Computed values

According to the study of doping limits (r2SCAN, against HSE06's band edges), BaSrV4N8 [P-31m] has an n-type Fermi-level limit below EC of -0.55 eV and a Fermi-level limit for hole doping, measured upward from the top of the valence band of 0.79 eV.